formula & symmetry & method & energy of formation [eV per atom] \\
\hline
Mg6CuGa & I4/mmm & GGA-PBEsol & -0.03 \\